Calculated properties

crystal  space group  functional  result
PbCd$_2$S$_3$  P3m1, #156  PBEsol0  calculated minimum direct band gap 2.938 eV
SrS3  P-421m  DFT-HSE06  calculated minimum direct band gap 2.645 eV; Voigt–Reuss–Hill shear modulus 24.12 GPa; Hill-averaged Young's modulus 60.21 GPa; C$_{11}$ 71.08 GPa; C$_{12}$ 42.07 GPa; C$_{13}$ 16.56 GPa